Computed values

r2SCAN+rVV10 run on amorphous WO3 with 4.1 OH per nm² (a model of tungsten's native oxide), reaction Ru(C6H6)(chd) → C12H13Ru* + H* (by C-H scission; Ru(C6H6)(chd) = (benzene)(1,3-cyclohexadiene)ruthenium), 1.46 nm² cell (remark: one patch of a glass that a learned potential made) finished: H–O bond length of the newly formed bond in the product = 0.97 Å, C–W bond length of the newly formed bond in the product = 2.04 Å